With HSE06, we obtain for the (10-10) surface of La3IrPd2Sn3 (P-62m) (13.1 Å film) a theoretical energy gap of 0.00 eV.

Calculations on a neutral vacancy on the fluorine sublattice (site 1 of 2) in lithium hexafluoroplatinate(IV) (P4<sub>2</sub>/mnm) (pure-element reservoirs, 36-atom supercell) with PBEsol yield a formation energy of 3.40 eV.

Calculations on a (100) slab of NiYF<sub>5</sub> (C2/c) (film thickness 8.1 Å) with LDA+U (remark: not the ground state) yield an electron affinity of 5.04 eV.

With PET-OMat-S (machine-learned potential), we obtain for Ni<sub>5</sub>Fe (P4/mmm) a V/N of 10.9 Å³ per atom.

Calculations on mercury substituting for zinc in ZnMg<sub>2</sub>SSe<sub>2</sub> (Cmc2<sub>1</sub>) (site fraction 1/8) with WC yield a theoretical width of the largest electronic gap close to E<sub>F</sub> of 2.072 eV and a theoretical highest occupied to lowest unoccupied eigenvalue gap of 2.072 eV.

With HSE06, we obtain for Cu<sub>6</sub>SbAsSe<sub>8</sub> (Amm2) a theoretical energy gap of 0.00 eV.

With PET-MAD-S 1.6 (machine-learned potential), we obtain for a neutral Ge vacancy (site 3 of 3) in Sn2Ge3 (C2/m) (30-atom cell, Ge-rich) a formation energy of 1.79 eV.

With PBEsol, we obtain for Au<sub>5</sub>Ni (C2/m) a V/N of 16.0 Å³ per atom.

Calculations on I substituting for S (4-fold site) in V3S4 (P63/m) (1 in 16) with r2SCAN yield a density of states N(E) averaged over approximately E<sub>F</sub> ± 0.4 eV of 0.460 states/eV per atom.

With PBEsol, we obtain for ordered Cd<sub>0.25</sub>Mg<sub>0.75</sub>Te (Pmm2) an electron band mass of 0.15 m_e.

Calculations on a neutral aluminum interstitial in ordered Zr<sub>3</sub>In<sub>0.25</sub>Al<sub>0.75</sub> (P4/mmm) (32-atom simulation cell) with r2SCAN yield a density of states N(E) averaged over approximately E<sub>F</sub> ± 0.4 eV of 0.820 states/eV per atom.

Calculations on a (10-10) slab of Au<sub>2</sub>NiMg<sub>4</sub> (R-3m) (film thickness 5.2 Å) with r2SCAN yield a workfunction of 3.75 eV.

Calculations on a (010) slab of MoTa<sub>5</sub> (Cmmm) (film thickness 13.8 Å) with HISS (remark: doubtful: it includes the strain energy of another functional's geometry) yield a specific surface energy of 2.98 J/m^2.

With HSE06, we obtain for ZnPb<sub>2</sub>O<sub>2</sub>Cl<sub>2</sub> (C2/m) a theoretical energy gap of 3.53 eV.

With SCAN+rVV10, we obtain for a 2D form of VMo<sub>2</sub>S<sub>3</sub>Se<sub>3</sub> (Cm) (2L) (remark: doubtful) a workfunction of 5.64 eV.

With r2SCAN, we obtain for a (111) slab of Cu<sub>2</sub>P (Fm-3m) (film thickness 6.2 Å) a workfunction of 5.12 eV.

Calculations on neutral interstitial oxygen in Au<sub>2</sub>Nb<sub>5</sub> (I4/mmm) (in the niobium-rich limit, using a cell of 35 atoms) with MACE-MPA-0 (machine-learned potential) yield a formation energy of -2.36 eV.

With PBEsol, we obtain for Mn substituting for W (14-fold site) in TaW7 (Pm-3) (1.79% Mn) (remark: doubtful) a density of states N(E) averaged over approximately E<sub>F</sub> ± 0.4 eV of 0.505 states/eV per atom.

With optB88-vdW, we obtain for a neutral vacancy on the arsenic sublattice (next to 1 As, 2 Au and 1 Ni) in Au<sub>3</sub>NiAs<sub>8</sub> (R-3) (pure-element reservoirs, 24-atom supercell) (remark: doubtful: it includes the strain energy of another functional's geometry) a formation energy of 1.09 eV.

With HSE06, we obtain for Al<sub>3</sub>Cu<sub>3</sub>Ni<sub>3</sub>Nb<sub>2</sub>Ti (Imm2) a V/N of 13.3 Å³ per atom.

Calculations on a (100) slab of Zn<sub>5</sub>Au<sub>2</sub>Co (I4/mmm) (film thickness 5.9 Å) with r2SCAN+rVV10 yield a theoretical energy gap of 0.00 eV.

With SevenNet-0 (machine-learned potential), we obtain for aluminum substituting for copper in copper zinc tin selenide (I-42m) (site fraction 1/8) an energy of substitution of -0.96 eV.

Calculations on a (10-10) slab of C14 Os<sub>2</sub>Ce (film thickness 13.8 Å) with PBEsol yield a specific surface energy of 2.29 J/m^2.

With sX-LDA, we obtain for a neutral Se vacancy in a sheet of BiSeBr (36-atom cell) (remark: doubtful) an ionization energy of 5.92 eV.

Calculations on Sr<sub>4</sub>SiGeO<sub>8</sub> (F222) with r2SCAN yield a formation energy per atom of -3.01 eV/atom.

Calculations on TiMn2Pt3 (Cmmm) with PBEsol+DMFT (remark: not the ground state) yield a largest persistent d-electron local moment in the paramagnet of 3.801 μB and a maximum short-time (τ = 0) d-shell moment of 3.918 μB.

With SevenNet-0+D3(BJ) (machine-learned potential), we obtain for a neutral Te vacancy (site 6 of 9) in Sc2Bi3SbTe9 (P1) (30-atom cell, from the pure elements) a formation energy of 1.42 eV.

With r2SCAN+D3(BJ)+SOC, we obtain for neutral interstitial fluorine in ordered Si<sub>1.5</sub>Ge<sub>0.5</sub>C (P-4m2) (pure-element reservoirs, 48-atom supercell) (remark: doubtful: it includes the strain energy of another functional's geometry) a formation energy of -1.97 eV.

With LDA, we obtain for a (010) slab of ordered Hg<sub>0.4</sub>Zn<sub>0.6</sub>Te (Cm) (film thickness 8.8 Å) an electron affinity of 3.98 eV.

With r2SCAN, we obtain for AlFeGe (P4/nmm) a formation energy per atom of -0.07 eV/atom.

Calculations on Hg<sub>2</sub>AuAg<sub>3</sub>O<sub>8</sub> (P-1) with r2SCAN yield a ρ of 9.582 g/cm³, a mean nearest-neighbour distance of 2.062 angstrom, a unit-cell parameter a of 5.973 angstrom, a b-axis length of 5.987 angstrom, a cell length c of 6.583 angstrom and an average bond length from Ag to its 4 closest atoms of 2.006 angstrom.

Calculations on Sn substituting for Si (next to 5 Si, 1 Ta and 4 W) in TaW2Mo2Si10 (I4/mmm) (2.5% Sn) with PBEsol yield a density of states N(E) averaged over approximately E<sub>F</sub> ± 0.4 eV of 0.183 states/eV per atom.